Calculated properties

Task: estimate the DFT-PBEsol result for rhombohedral Br6SnZn [No. 148].
Answer: volume 27.3 Å³/atom

Task: estimate the rVV10 result for monoclinic C6H8N2 [No. 14] (under an applied pressure of 3 GPa) (remark: without LO-TO splitting).
Answer: highest zone-center phonon frequency 3083 cm-1

Q: What does rev-vdW-DF2 give for MnRuSe2 [P-4m2]?
A: The net magnetic moment is 0.52 μB/atom.

Q: What does SevenNet-0 (machine-learned potential) give for monoclinic LaO4W [No. 15] (+1% (010) biaxial strain)?
A: The volume is 14.3 Å³/atom.

Q: What does optB88-vdW give for monoclinic C5H8F4N2O [No. 15]?
A: The calculated smallest direct gap is 4.369 eV.

Task: estimate the PBEsol+SOC result for rhombohedral As2MgSn2 [No. 166].
Answer: calculated band gap 0.00 eV

Q: What does TASK give for monoclinic Hf2Se6Ta [No. 12]?
A: The density of states within about 0.2 eV of the Fermi level is 0.280 states/eV per atom.

Task: estimate the WC result for tetragonal BiCa2I [No. 123].
Answer: density of states within about 0.2 eV of the Fermi level 0.088 states/eV per atom, shear modulus (Hill average) 18.11 GPa, Young's modulus (Hill average) 46.16 GPa, elastic constant C11 50.87 GPa, elastic constant C12 34.15 GPa and elastic constant C13 8.65 GPa

Q: What does DFT-HSE06 give for tetragonal In3MnRu2 [No. 123] (remark: doubtful: it includes the strain energy of another functional's geometry)?
A: The formation energy is -0.02 eV/atom.

Q: What does SevenNet-0 (machine-learned potential) give for orthorhombic Mg3MoN4 [No. 31] (+0.75% (010) biaxial strain)?
A: The energy relative to the unstrained cell is 0.670 meV/atom and the mean in-plane stress, positive in tension is 1.093 GPa.

Q: What does DFT-r2SCAN give for a sheet of NbMoS4?
A: The formation energy is -1.08 eV/atom.

Task: estimate the DFT-PBEsol result for tetragonal CdHg2MgSe4 [No. 121] (+1% (110) biaxial strain).
Answer: energy relative to the unstrained cell 1.213 meV/atom and mean in-plane stress, positive in tension 0.740 GPa

Task: estimate the r²SCAN+D3(BJ) result for He [Im-3m] (remark: doubtful: two programs disagree under rVV10).
Answer: mean electron effective mass 2.02 m_e

Q: What does PBEsol+D3(BJ) give for triclinic C17H13F3O5S [No. 2] (under an applied pressure of 2 GPa)?
A: The hole mass (harmonic mean over directions) is 1.731 m_e.

Q: What does DFT-PBEsol give for cubic Ba2MnO6U [No. 225]?
A: The net magnetic moment is 0.50 μB/atom.

Task: estimate the r²SCAN+SOC result for Mn2C [Pnnm].
Answer: density of states within about 0.2 eV of the Fermi level 0.521 states/eV per atom, largest spin moment on one atom 2.399 μB and largest orbital moment on one atom, in size 0.013 μB

Q: What does DFT-PBEsol give for tetragonal Co5MoSi4 [No. 123]?
A: The lowest optical phonon at the zone centre (negative if imaginary) is 79.30 cm⁻¹.

Task: estimate the rev-vdW-DF2 result for monoclinic Bi7S12Sb [No. 6].
Answer: mean electron effective mass 0.43 m_e

Q: What does DFT-r2SCAN give for tetragonal Cu5Rh [No. 123]?
A: The volume is 12.0 Å³/atom.

Q: What does PET-MAD-S 1.6 (machine-learned potential) give for Cd3HgSSe3 [P3m1]?
A: The shear modulus (Hill average) is 16.09 GPa, the Young's modulus (Hill average) is 43.57 GPa, the elastic constant C11 is 72.78 GPa, the elastic constant C12 is 39.68 GPa, the elastic constant C13 is 35.68 GPa and the elastic constant C33 is 79.24 GPa.

Q: What does r²SCAN+rVV10 give for orthorhombic Cu2MoSe4 [No. 39]?
A: The formation energy is -0.17 eV/atom.

Q: What does HSE06+BSE give for GeF4 [C2/c] (+3% biaxial strain in the (010) plane, other dimensions held)?
A: The binding energy of the lowest direct exciton is 3.992 eV, the energy of the lowest bright exciton is 5.143 eV and the refractive index at 589 nm with excitons is 1.421.

Task: estimate the TASK result for anti-Ruddlesden–Popper Ca4As2O [I4/mmm] (+0.75% biaxial strain in the (100) plane).
Answer: calculated smallest direct gap 2.520 eV

Task: estimate the SevenNet-l3i5+D3(BJ) (machine-learned potential) result for tetragonal GaIn4P5 [No. 82].
Answer: volume 24.4 Å³/atom

Task: estimate the B1WC result for GaBN2 [P-4m2] (+2% uniaxial strain along [110], other dimensions held).
Answer: calculated band gap 4.23 eV

Q: What does CHGNet 0.3.0 (machine-learned potential) give for YPt2Ge2 [P4/nmm]?
A: The lowest optical phonon at the zone centre (negative if imaginary) is 16.54 cm⁻¹.

Task: estimate the WC result for hexagonal BiCHf2 [No. 194].
Answer: density of states within about 0.2 eV of the Fermi level 0.446 states/eV per atom

Task: estimate the PET-MAD-S 1.6 (machine-learned potential) result for InBi [P63/mmc].
Answer: formation energy 0.04 eV/atom

Q: What does DFT-r2SCAN give for tetragonal Hf2MgNi9 [No. 123] ((001) in-plane biaxial strain of +2.4%, no out-of-plane cell relaxation)?
A: The density of states within about 0.4 eV of the Fermi level is 0.613 states/eV per atom, the spin polarisation near the Fermi level is -39.22 %, the largest spin moment on one atom is 0.539 μB and the mean in-plane stress, positive in tension is 8.554 GPa.

Task: estimate the DFT-PBEsol result for cubic NiPt7 [No. 225] (spin polarization neglected).
Answer: lattice constant a 7.748 Å, density 20.34 g/cm³ and mean distance to the nearest neighbour 2.739 Å

Q: What does M06-SX give for trigonal Mo3S2Te6Ti [No. 156] (under an applied pressure of 4.5 GPa)?
A: The calculated band gap is 0.00 eV.

Q: What does DFT-r2SCAN give for tetragonal AuPd2Ta [No. 139]?
A: The elastic constant C13 is 175.8 GPa, the elastic constant C33 is 307.6 GPa, the elastic constant C44 is 103.3 GPa, the Poisson's ratio (Hill average) is 0.344, the longitudinal speed of sound in a polycrystal is 4.573 km/s and the transverse speed of sound in a polycrystal is 2.231 km/s.